Simulation summary

| compound | symmetry | system | method | remark | result |
|---|---|---|---|---|---|
| cubic Y2O3 | Ia-3 | Al on Y's site next to Hf on Y's site, charge -1, C1 symmetry, local vibrational mode: the highest of 2 found about its light atoms, mainly a stretch of O-Al | PBEsol at r²SCAN's lattice | its lab check passed, but had no case like this | harmonic wavenumber 695 cm-1 |
| 4H-silicon carbide | P63mc, #186 | Cl–F complex (Cl(C)–F(i)), C_h site, net magnetic moment 0 μB at q = 0 and 1 μB at q = -1, not the lowest-energy form but a metastable one at q = 0 | HSE06 | a lower electronic state was found; such values missed their lab check | relaxation energy (charge 0, from the geometry of charge -1) 0.55 eV; Huang Rhys factor (charge 0, from the geometry of charge -1) 11; effective phonon energy (charge 0, along the 0/-1 configuration coordinate) 44 meV; relaxation energy (charge -1, from the geometry of charge 0) 0.42 eV; Huang Rhys factor (charge -1, from the geometry of charge 0) 8.6; effective phonon energy (charge -1, along the 0/-1 configuration coordinate) 41 meV |
| the reaction Ta(NH3)F5* → Ta(NH2)(HF)F4* on N-terminated ε-TaN(10-11) | - | - | r²SCAN+rVV10//rev-vdW-DF2 | this method puts whole depositions too far uphill | reaction energy (each species adsorbed separately) 1.01 eV |
| bare Rh(111) | - | ordered monolayer of the alcohol C10H5F17O (R-OH → RO* + ½ H2, R = 1H,1H,2H,2H-perfluorodecyl), 2.68 molecules per nm², 1 per cell | optB88-vdW on rev-vdW-DF2 geometries | this kind of calculation missed its lab check; such changes were mostly too negative; noisy by about 0.05 eV | change in work function on coating -0.68 eV |